DFT results

DFT (r2SCAN) gives Cu3 Te4 in C2/m a Cu–Cu nearest-neighbor distance of 2.53 Å and a nearest-neighbour bond length d(Cu–Te) of 2.56 Å.
r²SCAN+rVV10 gives Cl6 Fr2 Rb1 Yb1 in Fm-3m a nearest-neighbour bond length d(Yb–Cl) of 2.58 Å, a nearest-neighbour bond length d(Rb–Cl) of 3.05 Å and a nearest-neighbour bond length d(Fr–Cl) of 3.99 Å.